Compound & Symmetry & Functional & Result \\
\hline
BaY(PO$_4$)$_2$ & C2/m & DFT (r2SCAN) & volume magnetization μ$_{0M}$ 0.061 T \\
CrFe$_{12}$Ge$_3$ & Pm$\bar{3}$m & DFT (r2SCAN) & main component V$_{zz}$ of the EFG tensor at Cr 0.00 ×10²¹ V/m²; main component V$_{zz}$ of the EFG tensor at Ge -0.43 ×10²¹ V/m²; EFG asymmetry parameter η at the Ge site 0.00; magnitude of the Ge quadrupole coupling constant 2.04 MHz; highest zero-field quadrupole resonance frequency of the Ge nuclei 0.340 MHz \\